Computed values

diamond cubic Si (Fd-3m), Se on Si's site next to a vacancy of Si, charge 0, spin 1, about C3v symmetry, nucleus: Se with 3 Si at 2.43 Å, part of the defect, 3.71 Å from the atom with the most spin | DD-PBE0 on HSE06 geometries (remark: the ground state is unsure) | Voronoi atomic spin population ρ: 0.019 electrons
monoclinic HfO2 (P21/c), interstitial Ta, charge 0, spin 1/2, about C1 symmetry, nucleus: Hf with 7 O at 2.04 to 2.26 Å, 3.78 Å from the atom with the most spin | PBEsol on HSE06 geometries | Voronoi atomic spin population ρ: 0.005 electrons
β-silicon nitride, Vac_N–B_Si, charge +1, spin 1/2, on the N site with 3 Si at a mean 1.73 Å, about Cs symmetry, nucleus: Si with 3 N at 1.69 to 1.70 Å, with the most spin, mean of 2 alike | PBEsol on HSE06 geometries (remark: this charge is never the stable one) | Voronoi atomic spin population ρ: 0.286 electrons
4H-SiC (P63mc), interstitial C next to interstitial H, 4H polytype, charge 0, spin 1/2, about Cs symmetry, nucleus: Si with 4 C at 1.81 to 1.89 Å, 2.59 Å from the atom with the most spin, mean of 2 alike | HSE | Voronoi atomic spin population ρ: 0.032 electrons | atomic s spin population ρ_s (PAW sphere): 0.009 electrons | PAW-sphere p spin population of the atom: 0.018 electrons | N_d↑ − N_d↓ in the atom's PAW sphere: 0.005 electrons
wurtzite ZnO (P63mc), Cu on Zn's site next to a vacancy of O, charge +2, spin 1/2, about Cs symmetry, nucleus: Cu with 3 O at 1.85 to 1.89 Å, part of the defect and with the most spin | r2SCAN on HSE06 geometries | Voronoi atomic spin population ρ: 0.618 electrons
low quartz (silica), H_i–Vac_O, charge 0, spin 1/2, about C1 symmetry, nucleus: Si with 3 O at 1.62 to 1.64 Å, with the most spin | r2SCAN on HSE06 geometries (remark: this charge is never the stable one) | Voronoi atomic spin population ρ: 0.625 electrons
Si2N2O (Cmc21), Cu on Si's site, charge -2, spin 1/2, about C1 symmetry, nucleus: Cu with 1 O at 1.85 Å and 3 N at 1.89 to 2.02 Å, part of the defect and with the most spin | r2SCAN on HSE06 geometries | Voronoi atomic spin population ρ: 0.672 electrons
cassiterite (tin dioxide), Vac_O–N_O, charge +2, spin 1/2, about C2v symmetry, nucleus: Sn with 4 O at 1.96 to 2.04 Å and 1 N at 2.07 Å, 2.07 Å from the atom with the most spin, mean of 2 alike | DD-PBE0 on HSE06 geometries | Voronoi atomic spin population ρ: -0.011 electrons